In-substituted Co(0001) with 25% In in the first atomic layer by r2SCAN+rVV10 (remark: the added element's arrangement is assumed) → WF 4.26 eV
ruthenium (Ru) in P63/mmc, (10-12)-oriented surface, vicinal, unreconstructed, terrace plane: (10-11), terrace termination: short d12, edge termination: 2nd lowest PBEsol energy, min. CN: 7 (Ru) by DFT (PBEsol) (remark: not checked against measurements) → WF 4.62 eV [experimental value: Ru (hexagonal close packed, P63/mmc): work function 4.71 eV]
copper dialuminide (CuAl2) in I4/mcm, (1 1 1)-oriented surface, outer planes as cut: Al/Cu2/Al/Al2 at depths of 0.0/0.2/0.4/1.0 Å, axes: 6.0 × 6.0 × 4.9 Å by r2SCAN+rVV10//rev-vdW-DF2 (remark: not checked against measurements) → WF 4.26 eV
tungsten disilicide (WSi2), (3 1 0)-oriented surface, C11b structure, unreconstructed, vicinal to (110) by r2SCAN+rVV10 on rescaled PBEsol geometries (remark: not checked against measurements) → WF 4.77 eV